DFT results

r2SCAN+D3(BJ)-ATM gives the (100) surface of aluminum zirconium tantalum oxide (AlZrTaO6) [P42nm, tetragonal] (9.3-Å-thick slab) an ionization potential (IP) of 8.01 eV.
r2SCAN+rVV10 predicts that the (010) surface of In3AlN2As2 [Cm] (3.6 Å film) has an ionization potential (IP) of 5.51 eV.
r2SCAN+D3(BJ) gives the (100) surface of mercury zinc telluride (Hg2ZnTe3) [I-4m2, tetragonal] (9.0-Å-thick slab) an ionization potential (IP) of 5.12 eV.
HSE06 predicts that the (001) surface of zinc tungsten oxide (Zn2WO4) [C2/c, monoclinic] (6.5-Å-thick slab) (remark: doubtful: the cells may differ in a second way, such as a distortion that only some of them made, so their differences needn't come from the stated change) has an ionization potential (IP) of 5.53 eV.
r2SCAN+D3(BJ) predicts that the (001) surface of Cl5Cs2IrO [Cmcm, orthorhombic] (17.3-Å-thick slab) has an ionization potential (IP) of 6.46 eV.
HSE06 predicts that the (100) surface of barium zirconium tungsten nitride (BaZrWN4) [P21/m, monoclinic] (10.9-Å-thick slab) has an ionization potential (IP) of 5.30 eV.
HISS gives the (001) surface of calcium zinc oxide (CaZnO2) [Pnma, orthorhombic] (16.0-Å-thick slab) an ionization potential (IP) of 7.52 eV.
PBEsol gives the (110) surface of BiIn2Sb [I-42d, tetragonal] (4.7-Å-thick slab) an ionization potential (IP) of 4.60 eV.
r2SCAN predicts that the (100) surface of francium tin iodide (Fr2SnI4) [I4/mmm, tetragonal] (12.3-Å-thick slab) has an ionization potential (IP) of 4.77 eV.
r2SCAN predicts that a 2D form of MgPSe3 has an ionization potential (IP) of 6.27 eV.
r2SCAN+rVV10 predicts that the (11-20) surface of sodium magnesium copper fluoride (NaMgCuF6) [P312, trigonal] (10.3-Å-thick slab) (remark: doubtful: the run may have ended in a false, metastable or unconverged electronic or spin state) has an ionization potential (IP) of 8.68 eV.
LDA gives the (11-20) surface of AsInTeZn [R3m, rhombohedral] (4.3-Å-thick slab) an ionization potential (IP) of 5.38 eV.
mBEEF gives the (010) surface of Ga3NPAs [Imm2] (5.5 Å film) an ionization potential (IP) of 4.96 eV.
LDA gives the (110) surface of Ba2CdP2 [Cmc21] (12.9 Å film) an ionization potential (IP) of 2.81 eV.
HSE06 predicts that the (10-10) surface of magnesium silver chloride (MgAgCl3) [P-31m, trigonal] (22.7-Å-thick slab) has an ionization potential (IP) of 8.26 eV.
LDA gives the (10-10) surface of scandium telluride (Sc2Te3) [R-3, rhombohedral] (8.1-Å-thick slab) an ionization potential (IP) of 5.36 eV.
sX-LDA gives the (11-20) surface of lithium calcium gallium fluoride (LiCaGaF6) [P312, trigonal] (5.1-Å-thick slab) an ionization potential (IP) of 10.55 eV.
HSE06 gives the (11-20) surface of gold cobalt sulfide (AuCoS2) [P63/mmc, hexagonal] (6.6-Å-thick slab) an ionization potential (IP) of 5.92 eV.
LDA predicts that the (101) surface of GeSi2 [I41/amd] (15.2 Å film, hydrogen-capped) has an ionization potential (IP) of 4.61 eV.
r2SCAN+rVV10 gives a 2D form of GeInSbTe4 [R3m, rhombohedral] (2 layers thick) (remark: doubtful) an ionization potential (IP) of 5.49 eV.
HISS predicts that the (100) surface of K2CdSnS4 [I-4] (7.2 Å film) has an ionization potential (IP) of 6.69 eV.
r2SCAN+D3(BJ) predicts that the (101) surface of copper aluminum selenide (CuAlSe2) [P42/m, tetragonal] (8.3-Å-thick slab) has an ionization potential (IP) of 5.89 eV.
HSE06 predicts that the (0001) surface of lutetium oxide (Lu2O3) [R-3c, rhombohedral] (4.9-Å-thick slab) has an ionization potential (IP) of 4.22 eV.
LAK predicts that the (010) surface of Ag2BrCl [Fmm2, orthorhombic] (5.9-Å-thick slab) has an ionization potential (IP) of 6.28 eV.
LDA predicts that a (110) surface slab of rubidium potassium fluoride (RbK4F5) (around 11 Å thick, {321} surface in the parent cubic setting, substitutional Tl on the outermost K sites) has an ionization potential (IP) of 6.50 eV.
Experimentally, S2Sn (P-3m1) has an ionisation energy of 6.44 eV (single crystal, 300 K, slight surface contamination, possible band bending, XPS). rev-vdW-DF2 predicts that a 2D form of 2H-S2Sn [P-3m1, trigonal] (5 layers thick) has an ionization potential (IP) of 6.76 eV.
r2SCAN+D3(BJ)-ATM gives the (001) surface of iridium bismuth selenide (IrBiSe) [P213, cubic] (9.4-Å-thick slab) an ionization potential (IP) of 4.69 eV.
r2SCAN gives a neutral Pt vacancy defect (next to 2 S and 4 Se) in a sheet of Pt2SSe3 (calculated in a cell of 24 atoms) an ionization potential (IP) of 5.47 eV.
optB88-vdW gives Y incorporated on the La sublattice in a sheet of FI2La (on 1 of 9 sublattice sites) an ionization potential (IP) of 6.45 eV.
HSE06 predicts that the (010) surface of Al2AsSb [Pmc21, orthorhombic] (14.4-Å-thick slab) has an ionization potential (IP) of 5.19 eV.
r2SCAN-L predicts that the (100) surface of BBaF5 [Pmn21, orthorhombic] (12.4-Å-thick slab) has an ionization potential (IP) of 8.10 eV.
vdW-DF-cx gives the (010) surface of O4SiSr2 [Fddd, orthorhombic] (5.1-Å-thick slab) an ionization potential (IP) of 4.72 eV.